Simulation summary

PBEsol + Landauer transport gives the bcc Mo(110) / 7.5 N atoms per nm² / CsCl-type NiAl(110) junction (listed from the bottom up, matched at 9:6 surface cells, strained by up to 2.5%, each crystal's close-packed rows turned from the last one's by 16°) (remark: the same calculation in r2SCAN missed its lab check on sharp joins of pure metals; an idealized interface; a lower structure may exist) a specific resistance of 1.49 fΩ m², a 1 − T̄ for electrons incident from the lower Mo (T̄ = mean transmission probability) of 63.9 %, a mean electron reflection probability, upper NiAl side of 60.6 % and a Landauer conductance per unit area of 0.4172 ×10¹⁵ S/m².

LAK + Landauer transport gives the asymmetric 91° grain boundary (9 -1 2)/(0 1 -5) in C11b WSi2 (remark: the same calculation in r2SCAN missed its lab check on pure metals' clean boundaries; a lower structure may exist; sensitive to the cell, as the crystal has few channels) a specific resistance of 13.5 fΩ m², an average probability that an electron coming from the (9 -1 2) grain is reflected of 62.6 %, an average probability that an electron coming from the (0 1 -5) grain is reflected of 66.9 % and a Landauer conductance per unit area of 0.04803 ×10¹⁵ S/m².

LAK + Landauer transport predicts that the Al-terminated θ-CuAl2(110) / 4 atomic planes of bcc Ta(110) / Al-terminated θ-CuAl2(110) junction (listed from the bottom up, matched at 4:10:4 surface cells, strained by up to 1.8%, each crystal's close-packed rows turned from the last one's by 3° then 3°) (remark: the same calculation in r2SCAN missed its lab check on sharp joins of pure metals; an idealized interface; a layer is distorted or partly rebuilt; may not be converged; a lower structure may exist) has a specific resistance of 2.23 fΩ m², a mean electron reflectivity of 66.2 % and a Landauer conductance per unit area of 0.2975 ×10¹⁵ S/m².

PBEsol + SOC + Landauer transport predicts that the (77-5)/(-1 -1 11) asymmetric tilt interface between two fcc Ir grains in the Σ3 misorientation about [1-10] (remark: the same calculation in r2SCAN missed its lab check; may not be converged) has a specific resistance of 0.519 fΩ m², an average probability that an electron coming from the (77-5) grain is reflected of 48.2 %, an average probability that an electron coming from the (-1 -1 11) grain is reflected of 50.7 % and a Landauer conductance per unit area of 0.9525 ×10¹⁵ S/m².

LAK + Landauer transport gives the Mo-terminated A15 Mo3Al(001) / 7 atomic planes of Ta-terminated rock-salt TaN(111) / Mo-terminated A15 Mo3Al(001) junction (listed from the bottom up, matched at 5:15:5 surface cells, strained by up to 2.1%, each crystal's close-packed rows turned from the last one's by 13° then 13°) (remark: the same calculation in r2SCAN missed its lab check on sharp joins of pure metals; an idealized interface; a lower structure may exist) a specific resistance of 4.00 fΩ m², a mean electron reflectivity of 70.5 % and a Landauer conductance per unit area of 0.1761 ×10¹⁵ S/m².

PBEsol + Landauer transport gives the Σ11 (441)/(-2-25)[1-10] asymmetric tilt grain boundary in bcc Mo (remark: the same calculation in r2SCAN missed its lab check) a specific resistance of 0.966 fΩ m², an average probability that an electron coming from the (441) grain is reflected of 53.6 %, an average probability that an electron coming from the (-2-25) grain is reflected of 55.1 % and a Landauer conductance per unit area of 0.5627 ×10¹⁵ S/m².

LAK + Landauer transport predicts that the asymmetric 65° grain boundary (5 -2 11)/(-6 -1 9) in D022 Al3Ti (remark: the same calculation in r2SCAN missed its lab check on pure metals' clean boundaries; without spin, though a magnetic state lies lower) has a specific resistance of 1.92 fΩ m², an average probability that an electron coming from the (5 -2 11) grain is reflected of 49.9 %, an average probability that an electron coming from the (-6 -1 9) grain is reflected of 51.0 % and a Landauer conductance per unit area of 0.2631 ×10¹⁵ S/m².

r²SCAN + Landauer transport gives the (111)[1-10] symmetric tilt grain boundary in θ-CuAl2 (remark: this method missed its lab check on pure metals' clean boundaries; may include another fault beside the boundary; a lower structure may exist) a specific resistance of 0.845 fΩ m², a mean electron reflectivity of 45.1 % and a Landauer conductance per unit area of 0.5333 ×10¹⁵ S/m².